Simulation summary

- HfTiO4 in P2_1/m: MACE-MPA-0 (machine-learned potential) cell volume per atom 11.1 Å3/atom